| formula | symmetry | system | method | remark | result |
|---|---|---|---|---|---|
| FeV2S6 | C2/m | - | LDA | - | DOS within ~0.2 eV of EF 0.541 states/eV per atom |
| Sc2CrAuC | P4/mmm | 4 GPa | mBEEF | - | DOS within ~0.2 eV of EF 0.452 states/eV per atom; spin polarization near EF 11.02 % |
| ZrAuIn2 | P4/mmm | - | GGA-PBEsol | - | DOS within ~0.2 eV of EF 0.407 states/eV per atom; ⟨vF⟩ 5.845 10⁵ m/s |
| TiRu2CN2 | Cm | in the TiMo2CN2 lattice | rev-vdW-DF2 | - | DOS within ~0.2 eV of EF 0.506 states/eV per atom |
| Rh2Ru | Immm | in the Rh2Ni lattice | GGA-PBEsol | - | DOS within ~0.2 eV of EF 0.859 states/eV per atom; ⟨vF⟩ 5.298 10⁵ m/s |
| Ti6Zn2As | P-62m | - | OFR2 | - | DOS within ~0.2 eV of EF 0.917 states/eV per atom |
| Ni2AuGa | P4/mmm | - | WC | doubtful: the average over energy may be far from the value at the Fermi level itself, and can even change the other way | DOS within ~0.2 eV of EF 0.474 states/eV per atom; ⟨vF⟩ 2.196 10⁵ m/s |
| ZrTaNbRu3 | P4mm | - | vdW-DF-C09 | - | DOS within ~0.2 eV of EF 0.963 states/eV per atom |
| Ni2Ge | P6_3/mmc | -1% equibiaxial strain in (0001) | r²SCAN | - | DOS within ~0.2 eV of EF 0.579 states/eV per atom; E(ε) − E(0) 3.397 meV/atom; ⟨σ∥⟩ (tension positive) -4.623 GPa |
| β-NbH | - | - | LDA | - | DOS within ~0.2 eV of EF 0.279 states/eV per atom; ⟨vF⟩ 6.471 10⁵ m/s |
| TaZrB4 | P6/mmm | - | r²SCAN | - | DOS within ~0.2 eV of EF 0.214 states/eV per atom; isotropic shear modulus μ (Hill approximation) 229.1 GPa; Hill Young's modulus EH 539.1 GPa; single-crystal elastic constant C11 599.7 GPa; single-crystal elastic constant C12 103.5 GPa; single-crystal elastic constant C13 159.9 GPa |
| ZrAl2 | P6/mmm | - | r²SCAN | - | DOS within ~0.2 eV of EF 0.358 states/eV per atom; ⟨vF⟩ 6.792 10⁵ m/s |
| V2Ru | P4/mmm | - | HSE06 | - | DOS within ~0.2 eV of EF 0.488 states/eV per atom |
| HfV2N | P4/nmm | - | optB88-vdW | - | DOS within ~0.2 eV of EF 0.882 states/eV per atom |
| Sr4SnP | P4/mmm | - | HSE12+SOC | - | DOS within ~0.2 eV of EF 0.353 states/eV per atom |
| Ru4RhAl | P-6m2 | - | GGA-PBEsol | - | DOS within ~0.2 eV of EF 0.985 states/eV per atom; isotropic shear modulus μ (Hill approximation) 149.2 GPa; Hill Young's modulus EH 381.1 GPa; single-crystal elastic constant C11 487.5 GPa; single-crystal elastic constant C12 186.6 GPa; single-crystal elastic constant C13 169.0 GPa |
| V2GaC | R3m | - | r²SCAN | - | DOS within ~0.2 eV of EF 0.526 states/eV per atom; ⟨vF⟩ 3.262 10⁵ m/s; direction-averaged Drude plasma frequency 4.052 eV; ωp (basal plane) 4.726 eV; ħω_p,c 2.142 eV; product of resistivity and electron mean free path, averaged over directions 12.25 10⁻¹⁶ Ω m² |
| NbTaWMo | Pmmm | - | HSE06 | - | DOS within ~0.2 eV of EF 0.631 states/eV per atom; ⟨vF⟩ 7.042 10⁵ m/s |
| BaMg3La2 | P4/mmm | - | HISS | - | DOS within ~0.2 eV of EF 0.840 states/eV per atom |
| Zr2NiZn | P4/mmm | - | GGA-PBEsol | - | DOS within ~0.2 eV of EF 1.012 states/eV per atom; ⟨vF⟩ 2.715 10⁵ m/s; isotropic shear modulus μ (Hill approximation) 29.71 GPa; Hill Young's modulus EH 82.95 GPa; single-crystal elastic constant C11 166.0 GPa; single-crystal elastic constant C12 120.4 GPa |
| In2Al2N3As | P-4m2 | - | r²SCAN | - | DOS within ~0.2 eV of EF 0.267 states/eV per atom |
| V2ZnPd5 | I4/mmm | - | LDA | - | DOS within ~0.2 eV of EF 1.145 states/eV per atom; spin polarization near EF 92.14 %; largest local magnetic moment (spin contribution) 1.784 μB |
| AgTi4 | I4/mmm | [100]–[001] shear strain: +1.5% | r2SCAN+rVV10 | - | DOS within ~0.2 eV of EF 1.199 states/eV per atom; E(ε) − E(0) 0.843 meV/atom; τ 1.087 GPa |
| Mg5Y | Cmmm | +3.6% shear strain between [001] and [100] | revTPSS | - | DOS within ~0.2 eV of EF 0.589 states/eV per atom; E(ε) − E(0) 3.304 meV/atom; τ 1.228 GPa |
| RhY | Pm-3m | in the RhIn lattice | GGA-PBEsol | doubtful | DOS within ~0.2 eV of EF 0.373 states/eV per atom; ⟨vF⟩ 4.226 10⁵ m/s |
| Hf2GeN | P6_3/mmc | ε_biax = +2.4% in the (0001) plane, all other strains zero | HSE06 | - | DOS within ~0.2 eV of EF 0.324 states/eV per atom; E(ε) − E(0) 20.08 meV/atom; ⟨σ∥⟩ (tension positive) 8.358 GPa |
| HfTiMoPd | P4mm | - | WC | - | DOS within ~0.2 eV of EF 0.682 states/eV per atom; ⟨vF⟩ 3.618 10⁵ m/s |
| Mn2OSe | P3m1 | at 1 GPa | GGA-PBEsol | - | DOS within ~0.2 eV of EF 0.610 states/eV per atom; ⟨vF⟩ 2.146 10⁵ m/s; spin polarization near EF 30.68 %; largest local magnetic moment (spin contribution) 2.312 μB |
| SbTe5 | P2/m | +3% equibiaxial strain in (001) | HSEsol | doubtful: the k-mesh, or the interpolation on it, may be too coarse | DOS within ~0.2 eV of EF 0.321 states/eV per atom |
| BaPtCd3 | I4mm | in the BaPtIn3 lattice | r2SCAN+D3(BJ) | - | DOS within ~0.2 eV of EF 0.499 states/eV per atom |
| Ta5Ge | Cmmm | - | r²SCAN | - | DOS within ~0.2 eV of EF 0.634 states/eV per atom |
| SrLaPt2Ga2 | P-3m1 | - | r²SCAN | - | DOS within ~0.2 eV of EF 0.588 states/eV per atom; direction-averaged Drude plasma frequency 4.620 eV; ωp (basal plane) 5.103 eV; ħω_p,c 3.458 eV; product of resistivity and electron mean free path, averaged over directions 14.26 10⁻¹⁶ Ω m²; ρ0λ within the basal plane 12.52 10⁻¹⁶ Ω m² |